Within RPBE//rev-vdW-DF2, the reaction SiH3CH3* → SiH2CH3* + H* on Ni/Si-terminated NiSi(111) precovered with 6.9 Cl per nm² (1.16 nm² cell) (remark: the layer rearranges into a higher form than its reference, and a lower one may exist; the saddle has no imaginary mode on a rigid slab; the surface itself rearranges) is found to have a reverse activation barrier from the separately adsorbed products of 0.51 eV.

the step HCHO* → HCO* + H* on p-cymene-precovered Ru(0001) (0.6 p-cymene/nm²) (1.59 nm² cell, cymene: p-cymene) was studied in rev-vdW-DF2 (remark: this method missed its lab check on clean surfaces' barriers; an adsorbed state may be short-lived), where its reverse activation barrier from the separately adsorbed products equals 0.39 eV.

Within r2SCAN+rVV10//rev-vdW-DF2, the reaction SiH2I2* → SiH2I* + I* on Si-terminated IrSi(011) (axes b < a < c) precovered with 5.1 F per nm² (1.57 nm² cell) (remark: the same calculation in rev-vdW-DF2 missed its lab check on clean surfaces' barriers; a bond is so stretched that an adsorbate may be little more than its pieces; an adsorbed state may be short-lived) is found to have a reverse activation barrier from the separately adsorbed products of 2.80 eV.

Within r2SCAN+rVV10//rev-vdW-DF2, the surface reaction AlH(CH₃)₂(ads) → Al(CH₃)₂(ads) + H(ads) on Al/Ir-terminated IrAl(110) with 15.6 Ir adatoms per nm² (1.02 nm² surface supercell) (remark: the same calculation in rev-vdW-DF2 missed its lab check on clean surfaces' barriers; an adsorbed state may be short-lived) is found to have a reverse activation barrier from the separately adsorbed products of 0.62 eV.

the reaction SiHCl₃* → SiHCl₂* + Cl* on Ru/Si-terminated CsCl-type RuSi(110) precovered with 7.2 Cl per nm² (0.97 nm² surface supercell) was studied in r2SCAN+rVV10//rev-vdW-DF2 (remark: the same calculation in rev-vdW-DF2 missed its lab check on clean surfaces' barriers; the layer rearranges into a higher form than its reference, and a lower one may exist; an adsorbed state may be short-lived; the surface itself rearranges; DFT didn't follow the whole path), where its reverse activation barrier from the separately adsorbed products equals 1.36 eV.

Within RPBE//rev-vdW-DF2, CO* → C* + O* on Cl-precovered Mo(110) (8.9 Cl atoms/nm²) (1.12 nm² surface supercell) (remark: the surface itself rearranges; the layer rearranges into a higher form than its reference, and a lower one may exist; the barrier may be too high, as the path starts above the reactants' lowest state) is found to have a reverse activation barrier from the separately adsorbed products of 2.73 eV.